AgInC4N4 (space group #215) / PET-OMat-S (machine-learned potential) / formation energy per atom 0.4 eV per atom